Formula, Symmetry, System, Theory, Remark, Result
cuprite Cu2O, -, under uniaxial strain of -3% in the [110] direction, MS0, -, "strain energy 1.475 meV atom⁻¹; uniaxial stress (+ tensile, − compressive) -0.734 GPa"
SrIr2O6, "P-31m, trigonal", strained +3.6% in shear between [11-20] and [1-100], r²SCAN, doubtful, strain energy 2.284 meV atom⁻¹; shear component of the stress tensor 1.457 GPa
TaRuCo, "P63/mmc, hexagonal", under uniaxial strain of -3% in the [0001] direction, MACE-MPA-0 (machine-learned potential), -, "strain energy 15.44 meV atom⁻¹; uniaxial stress (+ tensile, − compressive) -11.90 GPa"
TiPt2S3Se3, P3m1, -1.5% biaxial strain in the (0001) plane, optB88-vdW, -, "strain energy 4.588 meV atom⁻¹; average in-plane normal stress (+ tensile, − compressive) -2.321 GPa"
Mg4ZnO5, R-3m, +1.6% biaxial strain in the (0001) plane, PET-OMAD-S (machine-learned potential), -, "strain energy 5.663 meV atom⁻¹; average in-plane normal stress (+ tensile, − compressive) 5.727 GPa"
γ-TiCu, -, strained +3% in shear between [100] and [001], PET-OMAD-S (machine-learned potential), -, strain energy 3.676 meV atom⁻¹; shear component of the stress tensor 2.836 GPa
HfGe2, Cmcm, +2% uniaxial strain along [001], MACE-MPA-0 (machine-learned potential), -, "strain energy 3.642 meV atom⁻¹; uniaxial stress (+ tensile, − compressive) 3.254 GPa"
Pb3SnS4, R-3m, -1.2% biaxial strain in the (0001) plane, DFT-LDA, -, "strain energy 2.025 meV atom⁻¹; average in-plane normal stress (+ tensile, − compressive) -1.139 GPa"
InGa2AlSb4, "Amm2, orthorhombic", "-3% biaxial strain parallel to (100), zero out-of-plane strain", GGA-PBEsol, -, "strain energy 21.68 meV atom⁻¹; average in-plane normal stress (+ tensile, − compressive) -4.090 GPa"
ordered In0.5Ga0.5As, "Cm, monoclinic", "biaxial ε_∥ = -0.75%, (001) plane", GGA-PBEsol, -, "strain energy 0.959 meV atom⁻¹; average in-plane normal stress (+ tensile, − compressive) -0.815 GPa"
Sr2Fe2OS2Cl2, I4/mmm, "+2% uniaxial strain along [001], other dimensions held", MACE-MPA-0 (machine-learned potential), -, "strain energy 2.366 meV atom⁻¹; uniaxial stress (+ tensile, − compressive) 1.827 GPa"
CaO2, Immm, "-2.25% biaxial strain in the (100) plane, other dimensions held", PET-OMat-S (machine-learned potential), -, "strain energy 9.086 meV atom⁻¹; average in-plane normal stress (+ tensile, − compressive) -5.235 GPa"
ordered GeS1.5Se0.5, "Pm, monoclinic", "biaxial ε_∥ = +2%, (100) plane", r2SCAN+rVV10, -, "strain energy 9.525 meV atom⁻¹; average in-plane normal stress (+ tensile, − compressive) 3.561 GPa"
wurtzite AlN, "P63mc, hexagonal", strained +2.25% in shear between [0001] and [1-100], MS1, -, strain energy 1.981 meV atom⁻¹; shear component of the stress tensor 2.713 GPa
Cd2Zn4S3Se3, "P3m1, trigonal", "+1% biaxial strain parallel to (10-10), zero out-of-plane strain", DFT-LDA, -, "strain energy 1.902 meV atom⁻¹; average in-plane normal stress (+ tensile, − compressive) 1.590 GPa"
CrB4, "Immm, orthorhombic", under uniaxial strain of +1.6% in the [100] direction, MACE-MPA-0 (machine-learned potential), -, "strain energy 2.507 meV atom⁻¹; uniaxial stress (+ tensile, − compressive) 6.737 GPa"